{"compound": "Cu2CdSnO4", "space_group": "P-3m1", "system": "at 20 GPa", "method": "HSEsol", "computed bandgap [eV]": 0.00}